Calculated properties

According to HSE06, Na2WTcO6 [P21/c] has a net magnetic moment of 0.00 μB per atom.

According to r²SCAN, the nickel carbide Ni3C2 [P-3m1, #164] has a density of 7.49 g/cm³, a cohesive energy of 5.28 eV/atom and a states at Fermi level of 0.607 per eV per atom.

According to r²SCAN+U, CaLa3Mn2TiNbO12 [P1] has a largest atomic moment of 4.18 μB, a magnetisation of 0.00 T and a lead of parallel spins over the best other order of -5 meV per magnetic atom.

According to r²SCAN, Ba5CAs2 [P21] has a formation energy of -0.83 eV per atom.

According to r²SCAN+rVV10, Y2Te2S [C2/m, #12] has a formation energy of -1.92 eV per atom.

According to r²SCAN, the cobalt carbide Co3C2 [P4/mbm, #127] has a formation energy of 0.49 eV per atom.

At the r²SCAN level, RbN [P-1] shows a formation energy of -0.14 eV per atom.

At the r²SCAN+rVV10 level, FeBSe3 [C2/m] shows a volume of 22.2 Å³ per atom.